Crystal & Symmetry & Case & Theory & Remark & Result \\
\hline
Co3AuN & Pm-3m & - & r2SCAN & - & a 3.823 Å \\
As2OS2 & No. 1 & 2D sheet, 2 layers & r²SCAN+rVV10 & - & electron effective mass 1.43 m_0 \\
Hf2TaSe6 & No. 148 & 2D sheet, 4 layers & rVV10 & - & cleaving energy 0.5 J/m2 \\
SrNi4In2(1 0 1) surface & No. 140 & 8.3 Å film & HSE06 & doubtful: it includes the strain energy of another functional's geometry & specific surface energy 1.1 J/m2 \\
Cs4Mg2Pb2As3P & No. 42 & - & PET-MAD-S 1.6 (machine-learned potential) & - & formation energy -0.5 eV atom⁻¹ \\
Ni4Al & No. 87 & - & PET-OMat-S (machine-learned potential) & - & B_0 187 GPa \\
Sb2Te5 & No. 12 & 2D sheet, 2 layers & LDA & - & CBM depth below vacuum 4.7 eV \\
Y2Pt3ZnGa4 & C222 & Au substituting for Pt (4-fold site), 1 in 9 & BLYP & doubtful: it includes the strain energy of another functional's geometry & substitution energy 0.8 eV \\